Simulation summary

According to PBEsol on r2SCAN+rVV10 geometries, a free-standing (010) film of 5 cation layers cut from non-polar orthorhombic (Pbcn) ZrO2 (indexed on a 5.0 × 5.6 × 5.2 Å cell, bare) (remark: not checked against measurements; the Pbcn crystal isn't quite a minimum; it may have no barrier to the lower form; only metastable) has a specific surface energy (mean of both faces) of 2.40 J m-2, an energy measured from that of the bulk P21/c monoclinic structure of 940.8 meV per cation and an absolute vacuum-level difference between the two surfaces of 0.03 eV. According to one-shot HSE06 on r2SCAN+rVV10 orbitals and geometries, a free-standing (101) slab of polar orthorhombic (Pca21) HfO₂ with 8 cation layers (polar axis c, with 3 H2O taken up on each face and 1 × (H⁺ taken off on the positive face and H⁺ added on the negative face) per 36 Å² cell) (remark: not checked against measurements) has a specific surface energy (mean of both faces, relative to the crystal and free H2O at 0 K) of -0.07 J m-2, a relative energy (references: bulk monoclinic P21/c and free H₂O, 0 K) of 53.2 meV per cation, an E_rel of the parent crystal (reference: bulk monoclinic P21/c) of 71.9 meV per cation and a reaction energy ΔE_rxn for H₂O uptake (per cell, bare-film reference, negative if downhill) of -9.073 eV. According to one-shot HSE06 on r2SCAN+rVV10 orbitals and geometries, a free-standing (-111) film of 8 cation layers cut from monoclinic (P21/c) Hf0.5Zr0.5O2 (Hf and Zr in alternate planes, in-plane lattice relaxed, with areas as cut, bare) (remark: not checked against measurements) has a specific surface energy (mean of both faces) of 1.07 J m-2 and an energy measured from that of the bulk P21/c monoclinic structure of 183.0 meV per cation.